compound & space group & functional & result \\
\hline
LaYInGa & F-43m & r2SCAN & gallium 4p occupation number per atom 2.0; centre of gravity of the occupied Ga 4p states with respect to the Fermi energy -1.74 eV \\
C7H12N4O3S & P21 & r2SCAN+rVV10 & valence-band separation Ev1 − Ev2 0.00 eV \\
KZnInF6 & P-31c & r2SCAN & ab-plane hole mass 22 m_e \\
Nb2IrS6 & C2/m & r2SCAN+rVV10 & mean Bader charge on iridium atoms 0.42 e; mean Bader charge on niobium atoms 1.93 e; mean Bader charge on sulfur atoms -0.71 e \\
Cs4CeF7 & C2/m & r2SCAN+U & net magnetic moment μ 0.1 Bohr magnetons per atom \\
BaZnIn2Ge & Imm2 & r2SCAN & Im ε_inter at ħω = 3 eV 15; Im ε_inter at ħω = 5 eV 5.0 \\
CsTaTeO6 & P312 & r2SCAN & tellurium 5p occupation number per atom 1.2; mean energy of the filled tellurium 5p states measured from the valence band edge -4.98 eV; oxygen 2p occupation number per atom 4.9; mean energy of the filled oxygen 2p states measured from the valence band edge -1.96 eV \\
Tl5US5 & C2/m & r2SCAN+rVV10 & net magnetic moment μ 0.0 Bohr magnetons per atom \\